HSE06, as a correction to r2SCAN+rVV10 run on Li2Ca(CO3)2·2H2O(100) slab (space group P2_1/c) finished: HSE06 ionisation potential (IP) = 7.01 eV, depth of the HSE06 conduction band minimum below the vacuum level = -0.13 eV
HSE06, as a correction to r2SCAN+rVV10 run on GeAs2O7 (space group C2), (100) surface finished: HSE06 ionisation potential (IP) = 11.28 eV, depth of the HSE06 conduction band minimum below the vacuum level = 6.72 eV